Relaxed structures from a DFT study of C on As's site at the B core of the 90° Shockley partial in BAs (F-43m)

They can include metastable forms and reference structures, such as a clean host or a free molecule. Learned potentials proposed many of the starting structures, and made any amorphous part.

The defect in the dipole's cell (As287B288C, charge -1), relaxed in r2SCAN:
576
Lattice="16.5858 -16.6472 0.0114 18.557 16.6472 -0.0169 0 0 13.5337" pbc="T T T"
As 17.337 -14.203 0.025
B 19.248 -13.497 0.022
As 13.291 -11.438 0.018
As 19.162 -11.424 0.016
B 15.245 -10.736 0.019
B 21.078 -10.701 0.01
As 9.283 -8.672 0.019
As 15.208 -8.654 0.015
As 21.046 -8.65 0.009
B 11.258 -7.956 0.004
B 17.167 -7.965 0.014
As 17.183 -5.889 0.014
As 22.991 -5.919 0.005
B 24.936 -5.26 0.02
B 7.265 -5.152 0.012
B 13.268 -5.172 0.011
B 19.148 -5.203 0.01
As 24.967 -3.209 0.031
As 7.204 -3.053 0.001
As 13.343 -3.085 0.012
As 19.226 -3.129 0.011
B 21.199 -2.45 0.002
B 3.22 -2.426 0.025
B 15.358 -2.415 0.011
As 15.57 -0.34 0.025
B 0.998 0.356 0.032
B 17.555 0.35 0.006
As 17.778 2.423 0.008
As 30.002 2.379 0.018
B 25.822 3.017 0.037
B 19.772 3.118 0.007
B 31.943 3.131 0.012
As 25.848 5.137 0.018
As 14.053 5.214 0.001
As 19.882 5.194 0.007
B 16.002 5.895 0.003
B 21.868 5.878 0.01
B 27.841 5.851 0.007
As 16.043 7.956 0.005
As 21.905 7.965 0.008
B 12.185 8.632 0.013
B 17.986 8.657 0.003
B 23.876 8.662 0.012
As 12.183 10.672 0.031
As 17.975 10.729 0.002
As 23.865 10.762 0.005
B 14.103 11.372 -0.004
B 19.913 11.433 0.002
As 19.842 13.511 0.002
B 15.944 14.18 -0.006
B 26.909 -2.582 0.109
As 3.006 -0.335 0.061
B 6.764 0.4 0.077
B 11.599 0.558 0.311
As 27.214 -0.587 0.411
B 9.955 0.557 1.024
As 9.323 2.536 1.442
As 29.494 -0.555 1.546
As 10.307 -2.988 1.589
B 7.384 5.929 1.612
As 14.415 -14.211 1.713
B 16.342 -13.5 1.714
As 16.245 -11.427 1.709
As 22.055 -11.405 1.683
B 12.26 -10.778 1.709
B 18.181 -10.731 1.706
As 12.239 -8.665 1.702
As 18.144 -8.66 1.704
As 23.944 -8.675 1.664
B 8.292 -7.955 1.711
B 14.217 -7.966 1.709
B 20.086 -7.963 1.701
B 25.878 -8.009 1.691
As 25.875 -5.981 1.705
As 14.233 -5.872 1.709
As 20.1 -5.899 1.702
As 8.294 -5.828 1.699
B 16.217 -5.193 1.707
B 22.05 -5.221 1.698
B 10.283 -5.111 1.651
As 22.114 -3.154 1.7
As 4.251 -3.097 1.718
As 16.296 -3.113 1.71
B 29.704 -2.581 1.697
B 24.066 -2.491 1.716
B 6.208 -2.356 1.73
B 12.391 -2.351 1.688
B 18.287 -2.427 1.702
As 18.479 -0.353 1.693
As 24.237 -0.407 1.684
B 20.481 0.341 1.669
B 33.238 0.349 1.685
B 14.69 0.363 1.727
As 14.86 2.439 1.686
As 20.736 2.411 1.691
As 3.673 2.455 1.692
B 28.875 2.986 1.706
B 16.835 3.123 1.693
B 22.774 3.077 1.693
B 5.564 3.191 1.655
B 11.167 3.292 1.671
As 28.83 5.125 1.698
As 16.951 5.194 1.695
As 22.855 5.169 1.698
As 11.195 5.298 1.68
B 24.858 5.838 1.718
B 13.131 5.929 1.694
B 18.917 5.89 1.696
As 13.154 7.965 1.702
As 18.96 7.966 1.696
As 24.878 7.96 1.704
B 15.084 8.653 1.697
B 20.921 8.664 1.697
As 15.072 10.709 1.697
As 20.911 10.749 1.696
B 16.993 11.418 1.693
B 22.866 11.462 1.697
As 16.923 13.486 1.688
B 18.833 14.201 1.692
As 18.626 16.292 1.697
B 27.805 -5.323 1.754
As 27.802 -3.294 1.799
As 12.729 -0.283 1.774
B 3.979 0.376 1.767
As 26.738 2.316 1.778
As 6.049 -0.258 1.865
B 26.194 0.285 1.939
As 9.849 -0.23 3.038
B 8.357 3.269 3.211
B 9.411 -2.291 3.297
As 32.285 -0.382 3.345
B 23.302 0.306 3.346
B 30.241 0.312 3.318
As 8.335 5.288 3.301
As 17.35 -14.202 3.401
B 19.265 -13.492 3.398
As 13.287 -11.445 3.4
As 19.165 -11.427 3.395
B 15.244 -10.742 3.399
B 21.085 -10.726 3.386
As 9.281 -8.675 3.401
As 15.208 -8.659 3.398
As 21.047 -8.671 3.387
B 17.168 -7.969 3.396
B 22.981 -7.998 3.369
B 11.252 -7.945 3.389
As 22.98 -5.954 3.383
As 17.185 -5.893 3.396
As 11.259 -5.824 3.372
B 24.918 -5.32 3.39
B 13.257 -5.156 3.402
B 19.147 -5.203 3.393
B 7.311 -5.102 3.401
As 24.931 -3.301 3.398
As 30.644 -3.209 3.409
As 13.312 -3.061 3.411
As 19.224 -3.131 3.392
As 7.303 -2.966 3.395
B 3.203 -2.43 3.402
B 15.342 -2.406 3.406
B 21.189 -2.448 3.388
As 21.349 -0.371 3.374
As 2.982 -0.337 3.414
As 15.552 -0.332 3.441
B 1.004 0.358 3.391
B 17.561 0.352 3.41
As 17.779 2.425 3.388
As 23.71 2.365 3.416
As 29.971 2.387 3.379
As 12.013 2.48 3.363
As 6.48 2.557 3.384
B 13.962 3.138 3.388
B 19.777 3.116 3.384
B 31.932 3.121 3.38
As 25.842 5.132 3.436
As 14.055 5.204 3.386
As 19.886 5.195 3.386
B 27.84 5.843 3.398
B 16.004 5.888 3.388
B 21.873 5.88 3.388
B 10.252 5.961 3.369
As 10.252 7.986 3.384
As 16.043 7.953 3.387
As 21.912 7.973 3.387
B 12.194 8.634 3.399
B 17.985 8.654 3.388
B 23.889 8.677 3.392
As 12.19 10.667 3.421
As 17.973 10.727 3.385
As 23.889 10.79 3.386
B 14.102 11.382 3.396
B 19.909 11.429 3.385
As 19.834 13.505 3.382
B 15.942 14.181 3.378
B 26.828 -2.594 3.507
B 11.793 0.394 3.45
B 25.812 3.011 3.479
B 6.933 0.563 3.696
As 26.516 -0.592 3.811
B 8.575 0.561 4.412
As 24.224 -0.564 4.931
As 9.189 2.524 4.921
As 10.294 -2.998 5.047
B 33.229 0.348 5.049
B 7.381 5.943 5.028
As 14.405 -14.215 5.09
B 16.343 -13.506 5.095
As 16.242 -11.432 5.093
As 22.047 -11.392 5.089
B 12.284 -10.743 5.091
B 18.181 -10.738 5.09
As 18.141 -8.667 5.088
As 23.943 -8.664 5.064
As 12.254 -8.646 5.083
B 8.289 -7.96 5.094
B 14.225 -7.957 5.088
B 20.083 -7.976 5.082
B 25.877 -7.992 5.086
As 25.876 -5.961 5.096
As 14.24 -5.87 5.087
As 20.092 -5.915 5.083
As 8.292 -5.836 5.09
B 22.038 -5.252 5.077
B 27.81 -5.307 5.124
B 16.222 -5.192 5.087
B 10.277 -5.116 5.072
As 22.085 -3.199 5.079
As 4.229 -3.116 5.087
As 16.305 -3.115 5.089
B 24.024 -2.578 5.074
B 29.663 -2.506 5.088
B 6.163 -2.363 5.086
B 18.294 -2.425 5.085
B 12.342 -2.344 5.124
As 29.483 -0.411 5.057
As 18.491 -0.35 5.093
B 20.47 0.347 5.073
B 3.853 0.373 5.122
B 14.577 0.371 5.148
As 14.873 2.44 5.091
As 20.719 2.419 5.084
As 3.651 2.462 5.087
B 16.847 3.12 5.083
B 22.741 3.1 5.085
B 28.956 3.09 5.098
B 5.534 3.213 5.087
B 11.126 3.172 5.055
As 11.172 5.231 5.06
As 16.955 5.195 5.081
As 22.843 5.183 5.085
As 28.881 5.179 5.085
B 13.116 5.897 5.08
B 18.92 5.887 5.08
B 24.843 5.861 5.102
As 13.145 7.947 5.087
As 18.961 7.963 5.079
As 24.871 7.97 5.088
B 15.082 8.637 5.079
B 20.92 8.658 5.08
As 15.074 10.692 5.079
As 20.907 10.741 5.076
B 16.993 11.417 5.076
B 22.858 11.448 5.077
As 16.928 13.491 5.072
B 18.842 14.202 5.074
As 18.641 16.295 5.063
As 27.8 -3.275 5.16
As 5.807 -0.281 5.177
As 12.499 -0.256 5.249
As 26.987 2.35 5.166
B 27.531 0.308 5.326
As 8.685 -0.252 6.419
B 9.14 -2.313 6.672
As 21.428 -0.38 6.73
B 23.48 0.306 6.702
B 30.417 0.307 6.718
As 23.749 2.375 6.746
B 8.354 3.249 6.686
As 8.328 5.272 6.722
As 17.345 -14.202 6.794
B 19.262 -13.495 6.796
As 13.292 -11.438 6.785
As 19.166 -11.425 6.785
B 15.246 -10.736 6.785
B 21.083 -10.705 6.779
As 9.283 -8.671 6.787
As 15.209 -8.654 6.782
As 21.049 -8.654 6.776
B 11.256 -7.952 6.774
B 17.168 -7.966 6.78
B 22.99 -7.98 6.766
As 17.184 -5.89 6.78
As 22.994 -5.928 6.774
As 11.27 -5.84 6.76
B 24.937 -5.262 6.787
B 7.259 -5.159 6.782
B 13.267 -5.17 6.779
B 19.148 -5.204 6.776
As 24.967 -3.211 6.797
As 30.645 -3.225 6.763
As 7.196 -3.065 6.776
As 13.341 -3.084 6.781
As 19.226 -3.129 6.777
B 21.199 -2.451 6.768
B 3.221 -2.423 6.794
B 15.357 -2.412 6.78
As 32.362 -0.374 6.75
As 3.005 -0.332 6.838
As 15.571 -0.337 6.794
B 0.998 0.357 6.803
B 6.749 0.399 6.85
B 17.555 0.351 6.774
As 17.775 2.424 6.781
As 30.003 2.38 6.784
As 6.5 2.492 6.777
As 12.05 2.554 6.79
B 25.822 3.018 6.803
B 19.769 3.118 6.777
B 31.945 3.131 6.777
B 13.987 3.176 6.776
As 25.848 5.137 6.785
As 14.068 5.225 6.777
As 19.881 5.194 6.775
B 10.252 5.941 6.753
B 16.012 5.902 6.773
B 21.867 5.877 6.778
B 27.84 5.851 6.774
As 10.252 7.972 6.76
As 16.049 7.962 6.774
As 21.903 7.964 6.775
B 12.19 8.635 6.782
B 17.99 8.66 6.771
B 23.874 8.66 6.78
As 12.184 10.674 6.799
As 17.977 10.732 6.769
As 23.862 10.758 6.773
B 14.105 11.373 6.764
B 19.915 11.436 6.77
As 19.843 13.513 6.77
B 15.945 14.18 6.761
B 26.909 -2.583 6.876
B 11.605 0.57 7.07
As 27.214 -0.588 7.177
B 9.959 0.579 7.778
As 29.494 -0.554 8.314
B 10.279 -5.097 8.428
As 10.297 -2.965 8.376
B 20.482 0.341 8.436
As 9.315 2.531 8.354
B 7.385 5.931 8.432
As 14.415 -14.211 8.478
B 16.343 -13.499 8.481
As 16.245 -11.427 8.476
As 22.053 -11.398 8.464
B 12.26 -10.778 8.476
B 18.181 -10.731 8.474
As 12.239 -8.665 8.469
As 18.144 -8.66 8.471
As 23.945 -8.674 8.457
B 8.292 -7.955 8.479
B 14.217 -7.966 8.475
B 20.086 -7.964 8.468
B 25.879 -8.006 8.463
As 25.875 -5.978 8.472
As 14.233 -5.872 8.475
As 20.1 -5.9 8.468
As 8.293 -5.826 8.469
B 27.806 -5.322 8.522
B 16.217 -5.193 8.473
B 22.05 -5.222 8.463
As 22.115 -3.154 8.465
As 4.253 -3.091 8.488
As 16.296 -3.113 8.477
B 29.704 -2.581 8.465
B 24.066 -2.491 8.481
B 18.287 -2.427 8.468
B 6.21 -2.345 8.506
B 12.387 -2.345 8.454
As 18.479 -0.353 8.46
As 24.237 -0.407 8.45
As 12.726 -0.28 8.542
B 33.237 0.349 8.453
B 3.988 0.383 8.546
B 14.689 0.364 8.496
As 26.738 2.316 8.544
As 14.861 2.44 8.484
As 20.736 2.411 8.459
As 3.669 2.46 8.487
B 28.875 2.986 8.472
B 16.836 3.124 8.477
B 22.775 3.077 8.461
B 5.554 3.202 8.474
B 11.166 3.297 8.451
As 28.83 5.125 8.464
As 16.952 5.195 8.468
As 22.855 5.169 8.465
As 11.196 5.302 8.465
B 24.858 5.838 8.485
B 13.133 5.931 8.466
B 18.918 5.89 8.466
As 13.155 7.967 8.473
As 18.961 7.967 8.465
As 24.878 7.96 8.472
B 15.085 8.655 8.465
B 20.921 8.665 8.465
As 15.073 10.71 8.465
As 20.912 10.751 8.464
B 16.993 11.419 8.461
B 22.867 11.465 8.466
As 16.923 13.487 8.455
B 18.833 14.202 8.459
As 18.625 16.293 8.467
As 27.802 -3.294 8.566
As 6.07 -0.239 8.659
B 26.194 0.285 8.705
As 9.829 -0.157 9.847
B 22.976 -7.985 10.145
As 11.258 -5.823 10.14
B 9.393 -2.239 10.083
As 21.35 -0.371 10.139
As 32.284 -0.382 10.112
B 23.303 0.306 10.113
B 30.24 0.312 10.085
As 29.97 2.387 10.145
B 31.931 3.12 10.146
As 8.357 5.256 10.117
B 10.248 5.977 10.148
As 19.833 13.505 10.149
B 15.941 14.182 10.145
As 17.341 -14.202 10.171
B 19.25 -13.49 10.175
As 13.286 -11.445 10.165
As 19.16 -11.425 10.166
B 15.243 -10.741 10.166
B 21.08 -10.72 10.16
As 9.281 -8.675 10.168
As 15.208 -8.659 10.164
As 21.044 -8.666 10.157
B 17.167 -7.969 10.162
B 11.252 -7.945 10.156
As 17.185 -5.893 10.162
As 22.977 -5.946 10.152
B 24.917 -5.317 10.158
B 13.257 -5.156 10.167
B 19.147 -5.203 10.159
B 7.312 -5.099 10.169
As 24.931 -3.299 10.165
As 30.644 -3.209 10.176
As 13.311 -3.061 10.176
As 19.225 -3.131 10.158
As 7.302 -2.96 10.168
B 3.202 -2.428 10.17
B 15.342 -2.407 10.173
B 21.189 -2.447 10.153
As 2.986 -0.336 10.186
As 15.55 -0.334 10.209
B 1.005 0.359 10.16
B 11.791 0.394 10.211
B 17.56 0.351 10.178
As 17.783 2.424 10.161
As 23.711 2.365 10.182
As 11.939 2.474 10.167
As 6.508 2.596 10.2
B 25.813 3.011 10.245
B 13.913 3.137 10.18
B 19.78 3.115 10.154
As 25.843 5.132 10.202
As 14.043 5.199 10.16
As 19.887 5.195 10.155
B 27.84 5.843 10.165
B 15.996 5.884 10.158
B 21.874 5.88 10.155
As 16.039 7.949 10.156
As 10.252 7.993 10.155
As 21.913 7.974 10.154
B 12.192 8.637 10.169
B 17.983 8.653 10.156
B 23.89 8.679 10.159
As 12.19 10.668 10.189
As 17.972 10.725 10.153
As 23.89 10.792 10.154
B 14.102 11.383 10.164
B 19.908 11.429 10.153
B 26.828 -2.593 10.274
B 8.462 3.197 10.301
B 6.991 0.639 10.515
As 26.517 -0.591 10.577
B 8.678 0.893 11.246
As 24.225 -0.564 11.698
C 9.152 2.575 11.665
As 23.94 -8.654 11.833
As 12.255 -8.648 11.848
B 20.079 -7.972 11.85
B 22.035 -5.244 11.845
B 10.277 -5.112 11.836
As 22.084 -3.194 11.846
As 10.293 -2.987 11.809
B 24.024 -2.577 11.842
B 6.164 -2.357 11.849
As 29.483 -0.41 11.824
B 20.471 0.347 11.84
B 33.227 0.348 11.816
B 10.766 3.059 11.779
B 16.838 3.118 11.849
As 11.123 5.176 11.821
As 16.951 5.192 11.848
B 13.08 5.865 11.845
B 18.918 5.885 11.847
B 7.381 5.96 11.796
As 18.96 7.962 11.846
B 15.07 8.625 11.846
B 20.92 8.658 11.847
As 15.069 10.685 11.846
As 20.907 10.742 11.843
B 16.989 11.413 11.843
B 22.859 11.451 11.844
As 16.925 13.488 11.839
B 18.839 14.2 11.841
As 18.638 16.293 11.829
As 14.4 -14.215 11.858
B 16.335 -13.506 11.862
As 16.239 -11.431 11.86
As 22.045 -11.385 11.86
B 12.284 -10.745 11.857
B 18.176 -10.735 11.858
As 18.139 -8.665 11.855
B 8.29 -7.959 11.861
B 14.225 -7.957 11.854
B 25.875 -7.985 11.854
As 25.875 -5.957 11.864
As 14.241 -5.87 11.853
As 20.09 -5.913 11.851
As 8.294 -5.835 11.856
B 27.81 -5.305 11.891
B 16.223 -5.193 11.853
As 27.8 -3.274 11.927
As 4.231 -3.113 11.854
As 16.306 -3.116 11.855
B 29.663 -2.505 11.855
B 18.294 -2.426 11.851
B 12.342 -2.346 11.887
As 18.491 -0.352 11.86
As 5.837 -0.274 11.936
B 3.869 0.375 11.885
B 14.571 0.367 11.915
As 14.857 2.436 11.856
As 20.723 2.418 11.851
As 26.988 2.35 11.933
As 3.641 2.463 11.856
B 22.744 3.099 11.852
B 28.956 3.09 11.864
B 5.513 3.22 11.862
As 22.845 5.183 11.852
As 28.881 5.179 11.852
B 24.844 5.861 11.869
As 13.128 7.927 11.854
As 24.873 7.97 11.855
As 12.493 -0.262 12.013
B 27.531 0.308 12.094
B 8.472 3.142 13.129
As 8.711 -0.194 13.16
B 9.146 -2.283 13.419
As 8.343 5.216 13.436
B 22.984 -7.966 13.526
As 11.273 -5.846 13.52
As 30.645 -3.226 13.53
As 21.428 -0.379 13.497
As 32.361 -0.375 13.517
B 23.481 0.306 13.469
B 30.417 0.307 13.485
As 23.75 2.374 13.514
As 6.554 2.487 13.487
As 11.967 2.541 13.502
B 13.934 3.166 13.516
B 10.242 5.942 13.504
As 10.249 7.968 13.523
